Computed values

According to PBE0, Ti₄PdPt₃SnSi₃ (#160) (remark: doubtful: it includes the strain energy of another functional's geometry) has a formation energy referenced to the P-43m phases of Ti₄PdPt₃Sn₄ and Ti₄PdPt₃Si₄ of 23.14 meV/atom.
At the rVV10 level, Ti₄PdPt₃Sn₂Si₂ (#35) (remark: doubtful: it includes the strain energy of another functional's geometry) shows a formation energy referenced to the P-43m phases of Ti₄PdPt₃Sn₄ and Ti₄PdPt₃Si₄ of 24.36 meV/atom.